Simulation summary

When SnC$_{8}$Si (P1) (ordered P1 structure with 60% unlike-atom pairs) is calculated with PET-OMat-S (machine-learned potential), the total energy with respect to the Cm-ordered phase is 38.94 meV per atom.
When MgCdZn$_{2}$O$_{4}$ (P1) (ordered P1 structure with 60% unlike-atom pairs) is calculated with SevenNet-l3i5 (machine-learned potential), the total energy with respect to the Cm-ordered phase is -10.12 meV per atom.
We ran DFT (PBEsol) on GaAlAs$_{2}$ (Pmc2$_{1}$) and found that its total energy with respect to the Cm-ordered phase is 0.585 meV per atom.
When MgZnO$_{2}$ (P3m1) is calculated with DFT (PBE), the total energy with respect to the Cm-ordered phase is 1.485 meV per atom.
We ran r2SCAN+SOC on TaNbC$_{2}$ (C2/m) (ordered variant in R$\bar{3}$m) (remark: doubtful: it includes the strain energy of another functional's geometry) and found that its total energy with respect to the Cm-ordered phase is -1.911 meV per atom.
When ZnCd$_{3}$S$_{4}$ (Pm) (ordered P1 structure with 42% unlike-atom pairs) is calculated with MACE-MPA-0 (machine-learned potential), the total energy with respect to the Cm-ordered phase is -2.925 meV per atom.
When InGa$_{3}$AlN$_{5}$ (P1) (ordered P1 structure with 60% unlike-atom pairs) is calculated with GFN1-xTB (tight binding), the total energy with respect to the Cm-ordered phase is 4.405 meV per atom.
We ran DFT (PBE) on GaAl2P3 (Cmc21) (Cmc21 order with 56% unlike pairs) and found that its total energy with respect to the Cm-ordered phase is 0.577 meV per atom.
We ran DFT (PBEsol) on ZnCd$_{3}$S$_{3}$Se (P1) (ordered P1 structure with 46% unlike-atom pairs) and found that its total energy with respect to the Cm-ordered phase is -1.000 meV per atom.
When Ge$_{2}$Sb$_{2}$Te$_{5}$ (P1) (ordered P1 structure with 56% unlike-atom pairs) is calculated with PET-OMAD-S (machine-learned potential), the total energy with respect to the Cm-ordered phase is -1.923 meV per atom.
We ran Stillinger-Weber (force field) on Cd$_{2}$SSe (P3m1) and found that its total energy with respect to the Cm-ordered phase is 1.104 meV per atom.
We ran DFT (PBE) on TaNb$_{3}$P$_{4}$ (P1) (ordered P1 structure with 38% unlike-atom pairs) and found that its total energy with respect to the Cm-ordered phase is 0.057 meV per atom.